Formula  Space group  Method  Volume-normalised absorption cross-section of a small spherical particle in water over 400–700 nm [μm²/μm³]  Volume-normalised absorption cross-section of a small spherical particle in water over 700–1350 nm [μm²/μm³]
Li5Ni3N3  P-62m, hexagonal  r2SCAN meta-GGA  17  4.5
SrLaZn4  Imm2, orthorhombic  r2SCAN meta-GGA  25  4.5
GaSn2Bi  P4/mmm, tetragonal  r2SCAN+rVV10  6.3  1.4
Na8BaSr3  P3m1, trigonal  r2SCAN meta-GGA  111  4.6
ReGe2  C2/m, monoclinic  r2SCAN meta-GGA  5.8  4.1
La2NiAu2  C2/m, monoclinic  r2SCAN meta-GGA  21  5.8
Sc2Cu4As5  I4/mmm, tetragonal  r2SCAN meta-GGA  17  5.5
Zr2MnFe3  P63/mmc, hexagonal  r2SCAN meta-GGA  12  3.8
Sr2Ag6ZnGa  C2/m, monoclinic  r2SCAN meta-GGA  31  4.3
La2AgIn3  P3m1, trigonal  r2SCAN meta-GGA  16  3.5
Mg3Pt12Zn  P4/mmm, tetragonal  r2SCAN meta-GGA  14  3.8
Ti3CNS  P-3m1, trigonal  r2SCAN meta-GGA  24  4.0
Bi4Au3O12  Im-3, cubic  r2SCAN meta-GGA  14  13
HfPd14Al  P4/mmm  r2SCAN meta-GGA  16  4.3
Sr2IrPdIn4  Amm2, orthorhombic  r2SCAN meta-GGA  20  6.2
La2YAg2  P21/m, monoclinic  r2SCAN meta-GGA  23  4.7